Computed values

[GGA-PBEsol] Pd₃Pt₂ in I4/mmm, neutral point defect v_Pd (next to 4 Pd and 8 Pt), supercell of 25 atoms: density of electronic states g(E) within roughly 0.4 eV on either side of the Fermi level = 1.540 states/eV per atom
[EAM (force field)] Al₂Pt₃Ni₃ in Fmmm (remark: doubtful: it relaxed to a cell whose proportions differ from the given one's by over 8%): bulk modulus = 173 GPa
[GGA-PBEsol] NbCa₅O₆ in C2/m: density of electronic states g(E) within roughly 0.4 eV on either side of the Fermi level = 0.473 states/eV per atom
[HSE06 hybrid DFT] CoSe in P3̄m1, point defect P_Se, substituted fraction x = 1/18: density of electronic states g(E) within roughly 0.4 eV on either side of the Fermi level = 0.635 states/eV per atom
[TASK] Al₇P₆As in R3m, neutral point defect As_Al (site 4 of 7), supercell of 56 atoms (remark: doubtful): calculated largest spacing between adjacent energy levels near the Fermi level = 0.467 eV
[rMS-RPBEl] Zn₂CdSTe₂(100) surface in I4̄m2, 6.3 Å thin film: E_vac − E_CBM = 3.72 eV
[GGA-PBEsol] Y2SnN in R-3m, (11-20) surface, 5.2 Å film: E_surf = 1.41 J/m²
[BEEF-vdW] AgNCO in R3̄, point defect Co_Ag, 16.7% Co doping: total magnetic moment per cell = 2 μ_B, largest atomic spin magnetic moment = 1.890 μ_B
[HSE06 hybrid DFT] ramsdellite TiO₂, point defect Cr_Ti, substituted fraction x = 1/8: unit cell dimension a = 9.394 Å, length of lattice vector b = 2.951 Å, lattice constant c = 4.867 Å, mean distance between the dopant and its 6 nearest neighbours = 1.913 Å, lattice volume change on a per-atom basis = -0.983 %
[rVV10] NiCO₅ in P1 (remark: doubtful: the run may have ended in a false, metastable or unconverged electronic or spin state): magnetic moment = 0.29 μ_B/atom
[BLYP] SrCa3Zn2 in P4mm: calculated E_gap = 0.00 eV
[GGA-PBEsol] ZnCu₆O₈ in Fm3̄m, point defect Mg_Zn, substituted fraction x = 1/4: density of electronic states g(E) within roughly 0.4 eV on either side of the Fermi level = 0.465 states/eV per atom